Calculations on ilmenite-type NaMnCl3 (+3% equibiaxial strain in (11-20), other strain components zero) with PBEsol+DMFT yield a maximum dynamically screened moment of a d shell in the paramagnetic state of 4.889 Bohr magnetons and a maximum equal-time d-shell moment of 4.899 Bohr magnetons.
Calculations on enargite-type Cu3PS4 (biaxial ε_∥ = -0.8%, (001) plane) with GGA-PBEsol (remark: without LO-TO splitting) yield a highest Γ-point phonon frequency of 498 1/cm. In experiments on unstrained Cu3PS4 (Pmn21), the highest zone-centre phonon is 539 cm⁻¹ (298 K, A' mode, IR and Raman).